- ordered Sn0.4Ge0.3Si0.3 in Cm, neutral Sn-site vacancy (next to 4 Ge), 30-atom cell, from the pure elements: rSCAN (remark: doubtful: it includes the strain energy of another functional's geometry) defect formation energy 0.31 eV
- H6PtSr2 in Cmce, (110)-oriented surface, 10.2 Å film: HSE06 hybrid DFT calculated bandgap energy 2.85 eV
- OZn in I4/m, (110)-oriented surface, 17.4 Å film: HSEsol E_vac − E_VBM 6.81 eV; vs measured: OZn (P63mc): ionisation energy = 7.4 eV
- Co4Rh3 in R-3m, (11-20)-oriented surface, 5.2 Å film: DFT (PBEsol) DOS near E_F (about ±0.2 eV) 1.360 states/eV per atom, degree of spin polarisation around E_F -28.38 %, maximum spin magnetic moment on a single atom 2.038 Bohr magnetons
- Cs2CdAsH in P21/m, (100) surface, 14.5 Å film: N12-SX E_vac − E_VBM 2.22 eV
- Cd2CuGaS4 in I-42m: DFT (PBEsol) formation energy from the elements -0.60 eV/atom
- InMnTi2 in P4/mmm, (110)-oriented surface, 6.4 Å film: DFT (PBEsol) γ_surf 1.90 J/m^2
- Sc5Ag4Zn in P4/mmm: r2SCAN meta-GGA lattice parameter a 3.404 Å, cell length c 16.96 Å, volumetric mass density 6.100 g/cc, average nearest-neighbor distance ⟨d_NN⟩ 2.935 Å, smallest interatomic separation 2.898 Å
- Al3CuNi in R3m, (11-20)-oriented surface, 8.3 Å film: HISS electron work function 4.29 eV
- A15 Cr3Ir, Mo substituting for Ir, 1 in 8: TM DOS near E_F (about ±0.4 eV) 1.312 states/eV per atom
- Al2Ti3W3 in R32: optB88-vdW (remark: doubtful: it includes the strain energy of another functional's geometry) formation energy from the elements -0.14 eV/atom
- Pt4Ru5 in I4/mmm, (001)-oriented surface, 7.6 Å film: r2SCAN+SOC electron work function 5.28 eV
- GaNb4Ni in P4/mcc, neutral Ga-site vacancy, 24-atom cell, from the pure elements: r2SCAN+rVV10 defect formation energy 3.36 eV
- Ge2Nb2Si4W in C2: PET-OMAD-S (machine-learned potential) formation energy from the elements -0.46 eV/atom
- 1T-PtS2: HSE06+D3(BJ) calculated largest gap near E_F 1.170 eV, calculated gap between the highest occupied and lowest unoccupied levels 1.170 eV; vs measured: band gap = 0.95 eV
- V3FeGaSe8 in R3m, neutral Se vacancy (next to 1 Fe, 1 Ga and 2 V), 26-atom cell: r2SCAN meta-GGA DOS near E_F (about ±0.4 eV) 0.350 states/eV per atom, degree of spin polarisation around E_F 21.99 %, cell spin magnetic moment 12.1 Bohr magnetons, maximum spin magnetic moment on a single atom 3.122 Bohr magnetons
- gamma′-Co3Ta, Na substituting for Co, 1 in 24: DFT (PBEsol) (remark: doubtful) cell spin magnetic moment 1.298 Bohr magnetons
- FeHgO in C2/m, (100)-oriented surface, 4.3 Å film: PBEsol+DMFT maximum PM-phase persistent d-shell moment 3.531 Bohr magnetons, largest instantaneous d-shell magnetic moment 3.634 Bohr magnetons
- Cd2Hg4MgTe7 in P1, In substituting for Hg (site 2 of 4), 1 in 8: MACE-MPA-0 (machine-learned potential) ΔE_sub -0.10 eV
- ZrAg2In in P4mm, (110) surface, 6.8 Å film: r2SCAN meta-GGA average nearest-neighbor distance ⟨d_NN⟩ 2.840 Å, film thickness (nucleus to nucleus) 5.094 Å, smallest interatomic separation 2.761 Å
- InPtRhSc in I-4m2, (100)-oriented surface, 8.5 Å film: HSE06 hybrid DFT (remark: doubtful: it includes the strain energy of another functional's geometry) γ_surf 1.57 J/m^2
- MgAl2O4 spinel in Fd-3m, Cu substituting for Mg, 25% Cu: HLE17 cell spin magnetic moment 0.999 Bohr magnetons, maximum spin magnetic moment on a single atom 0.614 Bohr magnetons
- BiCa2O6Sn in R3, neutral Bi antisite on the Ca site (site 2 of 2), 30-atom cell: r2SCAN meta-GGA mean radial displacement of the defect's first coordination shell (positive outward) -0.040 Å, largest displacement of a host atom 0.333 Å
- AgAs2AuCa2 in P-6m2: r2SCAN meta-GGA formation energy from the elements -0.93 eV/atom